Simulation summary

elemental antimony (Sb) (space group Pm-3m, no. 221) by WC (remark: doubtful) → electronic DOS in a window of about ±0.4 eV centered on the Fermi energy 0.555 states/eV per atom
Ba2BiTaO6 (space group Pmm2), on the lattice of Pb2BiTaO6 by LAK (remark: doubtful) → harmonic average of the effective mass of holes over crystal directions 1.134 m0